At the DFT-r2SCAN level, LaCuAgSi₂ in I4̄m2, #119 shows a real part of the dielectric function at 633 nm of 5.0 and an imaginary part of the dielectric function at 633 nm of 15. According to DFT-r2SCAN, Ca₂RuPt₃Ge₄ in P4̄m2, #115 has a real part of the dielectric function at 633 nm of -4.4 and an imaginary part of the dielectric function at 633 nm of 19. At the DFT-r2SCAN level, YPdAsO in P4/nmm shows a real part of the dielectric function at 633 nm of 6.0 and an imaginary part of the dielectric function at 633 nm of 1.0. At the DFT-r2SCAN level, BaCo₂Al₉ in P6/mmm, #191 shows a real part of the dielectric function at 633 nm of 2.9 and an imaginary part of the dielectric function at 633 nm of 33.